Simulation summary

Task: estimate the r²SCAN on HSE06 geometries result for C on B's site in BN (F-43m) (charge 0, spin 1/2, about C3v symmetry, nucleus: B with 4 N at 1.49 to 1.58 Å, 2.82 Å from the atom with the most spin, mean of 3 alike) (remark: this charge is never the stable one; in a test radical the isotropic part was over 25% off the all-electron value).
Answer: isotropic ¹¹B hyperfine coupling a -6.83 MHz and axial ¹¹B hyperfine coupling b (A∥ = a + 2b) 1.10 MHz

Task: estimate the HSE06 hybrid DFT result for O_C–B_Si in 4H-CSi (4H polytype, charge 0, spin 1/2, on the hexagonal site of C and the quasi-cubic site of Si, about Cs symmetry, nucleus: B with 3 C at 1.65 Å, part of the defect and with the most spin) (remark: in a test radical the isotropic part was over 25% off the all-electron value).
Answer: isotropic ¹¹B hyperfine coupling a 34.1 MHz and axial ¹¹B hyperfine coupling b (A∥ = a + 2b) 17.7 MHz

Task: estimate the DD-PBE0 on HSE06 geometries result for B_Si–Al_Si in quartz (O2Si) (P3221) (charge -1, spin 1/2, about C1 symmetry, nucleus: B with 4 O at 1.43 to 1.53 Å, part of the defect, 1.53 Å from the atom with the most spin) (remark: HSE06, which gave the structure, may spread the hole too far).
Answer: isotropic ¹¹B hyperfine coupling a -17.5 MHz, axial ¹¹B hyperfine coupling b (A∥ = a + 2b) 3.58 MHz, quadrupole coupling eQVzz/h of ¹¹B 1.10 MHz and net spin on the atom (in its Voronoi cell) -0.013 electrons